| formula | symmetry | functional | result |
|---|---|---|---|
| MoNb4Ge3 | I4/mcm | r²SCAN | unscreened plasma energy of free electrons 3.18 eV; least unscreened plasma energy over polarisations 2.92 eV; lowest plasmon 20.63 eV; sunlight absorbed by an opaque piece 42 %; daylight through a 10 nm film 19 %; width of hyperbolic range 0.00 eV |
| RhTe2 | C2/m | r²SCAN | formation energy -0.47 eV per atom |
| PtZrSi | Pnma | r²SCAN | sunlight absorbed by an opaque piece 48 %; daylight through a 10 nm film 22 %; width of hyperbolic range 0.00 eV; mean interband ε2 from 800 to 2500 nm 25 |
| UNa2O4 | Pbca | r²SCAN | nearest neighbours (U–O) 1.92 Å; nearest neighbours (Na–O) 2.29 Å |
| Ga5Pd6Mg | Cmmm | r²SCAN | unscreened plasma energy of free electrons 6.88 eV; least unscreened plasma energy over polarisations 6.66 eV; lowest plasmon 13.21 eV; plasmonic quality −ε1/ε2 at 633 nm 1.5; sunlight absorbed by an opaque piece 28 %; daylight through a 10 nm film 53 % |
| PdY2Ge | P21/m | r²SCAN | formation energy -0.98 eV per atom |
| Au2GeSb | R-3m | r²SCAN | unscreened plasma energy of free electrons 8.97 eV; least unscreened plasma energy over polarisations 8.44 eV; lowest plasmon 10.17 eV; plasmonic quality −ε1/ε2 at 633 nm 1.2; sunlight absorbed by an opaque piece 16 %; daylight through a 10 nm film 15 % |
| Bi2NdTl3S6 | C2/m | r2SCAN+rVV10 | electron density of states mass 0.27 m_e; effective density of conduction states at 300 K 3.6e+18 per cm³; distance to the next conduction band 0.92 eV; hole mass 0.98 m_e; hole density of states mass 1.0 m_e; effective density of valence states at 300 K 2.6e+19 per cm³ |